crystal & system & functional & remark & result \\
\hline
asymmetric 35.4° grain boundary (1 -4 1)/(-11 -4 5) (Σ27) in fcc Au & - & PBEsol + Landauer transport & the same calculation in r2SCAN missed its lab check; a form of nearly equal energy has another resistance & specific resistance 0.238 fΩ m²; mean electron reflection probability (incident from the (1 -4 1) grain) 17.4 %; mean electron reflection probability (incident from the (-11 -4 5) grain) 17.1 %; Landauer conductance per area 0.7252 ×10¹⁵ S/m² \\
isolated Cu_ad on Ru(0001) with a 1/4 ML O adlayer & - & transition-state theory on r²SCAN+rVV10 & not checked against measurements; the slab's magnetism may be an artefact; the added element's arrangement is assumed & rate per path of hopping in the easiest direction (25 °C) 2.1e+08 s⁻¹; rate per path of hopping in the easiest direction (100 °C) 1.3e+09 s⁻¹; rate per path of hopping in the easiest direction (250 °C) 1.1e+10 s⁻¹; rate per path of hopping in the easiest direction (400 °C) 3.6e+10 s⁻¹ \\
Mn + Os system (two neutral atoms in free space) & lowest electronic state found, relative to the separate atoms & scalar-relativistic LDA & not checked against measurements & interaction energy (0.7 Å apart) 691.6 eV; interaction energy (0.8 Å apart) 384.6 eV; interaction energy (0.9 Å apart) 219.6 eV \\
SiO2/Si0.75Ge0.25(110) stack with the Si0.75Ge0.25 coherently strained to silicon & Si atom (bonded to 4 O at 1.61 to 1.63 Å; 3.2 Å from the defect's centre; 2.4 Å into the amorphous SiO2 from the interface) at interstitial H (charge -1; at the interface) in a stack & HSE06 ΔSCF & atoms' shifts narrowly missed their lab check; one small model of the interface; the frozen core made Si's shifts 12% too large in test molecules & core-level Si 2p binding-energy shift (relative to the same atom without the defect) -0.50 eV \\
an isolated pair of neutral Be and N atoms & lowest electronic state found, spin-unrestricted & scalar-relativistic r²SCAN & - & expectation value of S² (0.6 Å apart) 0.75; expectation value of S² (0.7 Å apart) 0.75; expectation value of S² (0.8 Å apart) 0.76; expectation value of S² (0.9 Å apart) 0.76; expectation value of S² (1 Å apart) 0.76; expectation value of S² (1.1 Å apart) 0.76 \\
wurtzite GaN with 25% Sc on the cation sublattice & (0001) film at -2% biaxial strain, one quasi-random Ga36Sc12N48 cell & PBEsol & not checked against measurements & electromechanical coupling kt² 2.5 % \\
amorphous Ta2O5 with 4.7 OH/nm² & reaction O-H* + HfCl4 → O-HfCl3* + HCl at a full inhibitor layer of (dimethylamino)trimethylsilane (bound by SiMe3(NMe2) + H* → SiC3H9* + C2H7N; 3.9 per nm²), less one molecule per cell,, 1.27 nm² cell, gas at 10 Pa & transition-state theory on optB88-vdW//r²SCAN+rVV10 & not checked against measurements; one patch of a glass that a learned potential made; the slab has a lower form; with estimated vibrations & log10 of the net rate per site in s⁻¹, ignoring competing reactions (150 °C) -1.4; log10 of the net rate per site in s⁻¹, ignoring competing reactions (250 °C) -1.3; log10 of the net rate per site in s⁻¹, ignoring competing reactions (350 °C) -1.1 \\
gaseous (tert-butylimido)tris(dimethylamido)tantalum (Ta(NtBu)(NMe2)3) & C atom (bonded to 3 H and N; one of 6 alike), isolated molecule & r²SCAN ΔSCF on r²SCAN+rVV10 geometries & its lab check passed, but lacked some of these elements & core-level C 1s binding energy (from the vacuum level, calibrated to one measured line) 290.80 eV; core-level C 1s binding-energy shift (relative to C bonded to 4 H in gaseous CH4) -0.04 eV; initial-state part of the C 1s shift (relative to C bonded to 4 H in gaseous CH4) 0.90 eV; final-state (screening) part of the C 1s shift (relative to C bonded to 4 H in gaseous CH4) -0.94 eV \\
clean wurtzite ZnO(10-10) surface & etch step COF2(g) → COF (on 1 O and 1 Zn) + F (on 2 Zn) (COF2 breaking its C-F bond), 1.34 nm² cell & rev-vdW-DF2//r²SCAN+rVV10 & not checked against measurements; the path starts from an adduct; the saddle covers only a later part of the step; the saddle covers only part of the step & reverse barrier 1.05 eV \\
Cu(111) (clean surface) & methoxo(methyl)bis(methylcyclopentadienyl)hafnium adsorbed on a full inhibitor layer of ethanol (bound by EtOH → C2H5O* + ½ H2; 4.7 per nm²), 1.48 nm² cell & optB88-vdW//r²SCAN+rVV10 & not checked against measurements & molecular adsorption energy (negative if bound) -0.84 eV \\
amorphous 2:1:2 indium-gallium-zinc oxide & O atom (bonded to 3 In and 1 Ga; 2.63 Å from the defect) at an O vacancy holding two H (charge +2; as one H on metal and a hydroxyl; the missing O was bonded to 2 In and 2 Zn; nearest metals In at 2.2 Å, In at 2.6 Å, Zn at 2.7 Å, Zn at 3.0 Å and In at 3.8 Å) & HSE06 on r²SCAN geometries & such values missed their lab check; a learned potential made the glass; the structure isn't a minimum in HSE06 & quadrupole coupling C_Q of ¹⁷O 3.03 MHz \\
Ru(EtCp)2 adsorbed on bare bixbyite Y2O3(111) & coverage 0.52 per nm², intact & r²SCAN+rVV10 & - & deformation energy of the surface 0.08 eV; deformation energy of the adsorbate 0.09 eV; interaction energy of the deformed adsorbate and surface -1.58 eV; nonlocal dispersion term of the adsorption energy -0.61 eV \\